First-principles data

crystal, space group, case, method, valence band maximum below the vacuum level [eV]
HgZnSSe, P2221, "(110) surface, 12.2 Å film", PBEsol, 5.59